Computed values

When PdAl (110) (P2<sub>1</sub>3) (slab thickness = 13.7 Å) is calculated with optB88-vdW, the work function φ is 4.58 eV.
When Co<sub>3</sub>Ni<sub>8</sub> (100) (C2/m) (slab thickness = 7.5 Å) is calculated with LDA (VWN), the DOS near E<sub>F</sub> (about ±0.2 eV) is 1.380 states/eV per atom, the spin polarization near the Fermi level is -74.64 % and the maximum site-projected spin moment is 1.818 μ_B.
When a (100) film of LaPdSb2 (about 9 Å thick) is calculated with PBEsol, the lattice parameter along the a axis is 4.472 Å, the length of lattice vector b is 9.927 Å, the ⟨d<sub>NN</sub>⟩ is 2.813 Å and the out-of-plane distance between the outermost atoms is 7.403 Å.
We ran PBEsol on Fe4PdNi5 (Pmmm) and found that its net spin moment is 1.42 μ_B/atom.